Within DFT-PBEsol, SrSc2ZrO6 in P4/mmm is found to have an enthalpy of formation of -2.96 eV per atom.

Within MACE-MPA-0 (machine-learned potential), ordered Sc0.5In0.5N in #12 is found to have an enthalpy of formation of -0.81 eV per atom.

Within WC, Ti3Ta2Nb2N7 in #160 (remark: doubtful: it includes the strain energy of another functional's geometry) is found to have an enthalpy of formation of -1.47 eV per atom.

A 2D slab of chromium(III) oxide chloride (CrOCl) was studied in WC, where its enthalpy of formation equals -1.69 eV per atom.

TiWAl2Ni2 in #44 was studied in MACE-MPA-0 (machine-learned potential), where its enthalpy of formation equals -0.40 eV per atom.

Within DFT (LDA), Ta2CP in #194 is found to have an enthalpy of formation of -0.87 eV per atom.

Within DFT-PBEsol, Al2Ga2PAs3 in #6 is found to have an enthalpy of formation of -0.39 eV per atom.

Within PBE+U, CaFe3V4O12 in C2/m is found to have an enthalpy of formation of -2.28 eV per atom.

MoNbCN in #160 was studied in DFT (LDA) (remark: doubtful: it includes the strain energy of another functional's geometry), where its enthalpy of formation equals -0.63 eV per atom.

Within DFT-PBE, HfSi7C8 in P3m1 (remark: doubtful: it includes the strain energy of another functional's geometry) is found to have an enthalpy of formation of -0.18 eV per atom.

GaAl3S6 in R3 was studied in RPBE (remark: doubtful: it includes the strain energy of another functional's geometry), where its enthalpy of formation equals -0.81 eV per atom.

Within PET-MAD-S 1.6 (machine-learned potential), ordered In0.75Ga0.25N in #156 is found to have an enthalpy of formation of -0.21 eV per atom.

ordered InP0.75As0.25 in #156 was studied in SevenNet-l3i5 (machine-learned potential), where its enthalpy of formation equals -0.22 eV per atom.

A 2D slab of niobium(IV) selenide (NbSe2) was studied in DFT-PBEsol, where its enthalpy of formation equals -0.86 eV per atom.

Within PBE+U, RbNiV2O7 in #13 is found to have an enthalpy of formation of -2.04 eV per atom.

Within PET-OMat-S (machine-learned potential), LiAuCuGa in #216 is found to have an enthalpy of formation of -0.30 eV per atom.

Within DFT-PBE, Ti3Pd3GeSi2 in #189 is found to have an enthalpy of formation of -0.76 eV per atom.

lithium manganese(II) phosphate (LiMnPO4) in #148 was studied in DFT-PBE (remark: not the ground state), where its enthalpy of formation equals -2.06 eV per atom.

TiNbS4 in #187 was studied in PBE+D3(BJ), where its enthalpy of formation equals -1.23 eV per atom.

Within DFT-PBE, MnNi3B2C2 in #187 (remark: doubtful: it includes the strain energy of another functional's geometry) is found to have an enthalpy of formation of 0.33 eV per atom.

TaNbC2 in C2/m was studied in DFT-PBE, where its enthalpy of formation equals -0.64 eV per atom.

Within DFT-PBEsol, ZrPt7Si8 in #6 is found to have an enthalpy of formation of -0.69 eV per atom.

Li2TiTeO6 in #25 was studied in DFT-PBE, where its enthalpy of formation equals -1.82 eV per atom.

PdMoTe4 in #164 was studied in DFT (LDA) (remark: doubtful: it includes the strain energy of another functional's geometry), where its enthalpy of formation equals -0.12 eV per atom.

Within DFT-PBEsol, TiGeO4 in #166 is found to have an enthalpy of formation of -2.35 eV per atom.

Within DFT (LDA), Al2B2N3As in #160 (remark: doubtful: it includes the strain energy of another functional's geometry) is found to have an enthalpy of formation of -1.00 eV per atom.

spinel titanium disulphide was studied in SevenNet-0 (machine-learned potential), where its enthalpy of formation equals -1.28 eV per atom. Experimentally, TiS2 (hexagonal, P-3m1) has a formation enthalpy of -407.1 kJ/mol, or -1.406 eV/atom (298 K).

Within PET-MAD-S 1.6 (machine-learned potential), InTlTe in #62 (remark: doubtful: it relaxed to a cell whose proportions differ from the given one's by over 8%) is found to have an enthalpy of formation of -0.26 eV per atom.

In8TeSSe6 in #156 was studied in rev-vdW-DF2 (remark: doubtful: it includes the strain energy of another functional's geometry), where its enthalpy of formation equals -0.48 eV per atom.

Cu2CdSiO4 in #99 was studied in DFT-PBE (remark: doubtful: it includes the strain energy of another functional's geometry), where its enthalpy of formation equals -0.73 eV per atom.

HfTiVN3 in #107 was studied in DFT-PBEsol, where its enthalpy of formation equals -1.68 eV per atom.

Within DFT (LDA), ordered Cd0.4Zn0.6S in #160 is found to have an enthalpy of formation of -0.80 eV per atom.